Calculated properties

## B diffusion along the coincidence interface of Mo(001) with TiN(001), matched at 8:9 surface cells, rotated by 45°, TiN strained by -0.7% and -0.7%
RPBE results
remark: the same calculation in r2SCAN missed its lab check; an idealized interface
energy of the substitutional B above the most stable state of B there: 0.00 eV
energy of the interstitial B above the most stable state of B there: 0.06 eV